Simulation summary

Ag2CuSn in Pmmm by PBEsol → Poisson's ratio (Hill average) 0.376, longitudinal speed of sound in a polycrystal 3.876 km/s, transverse speed of sound in a polycrystal 1.725 km/s, elastic Debye temperature 226.2 K
LaCuSn in F-43m by r2SCAN → Poisson's ratio (Hill average) 0.284, longitudinal speed of sound in a polycrystal 4.088 km/s, transverse speed of sound in a polycrystal 2.244 km/s, elastic Debye temperature 253.3 K
W6AlGe in Pm-3 by PBEsol → Poisson's ratio (Hill average) 0.275, longitudinal speed of sound in a polycrystal 5.362 km/s, transverse speed of sound in a polycrystal 2.990 km/s, elastic Debye temperature 400.5 K
W3Ta in Pm-3n by r2SCAN → Poisson's ratio (Hill average) 0.333, longitudinal speed of sound in a polycrystal 4.815 km/s, transverse speed of sound in a polycrystal 2.410 km/s, elastic Debye temperature 314.7 K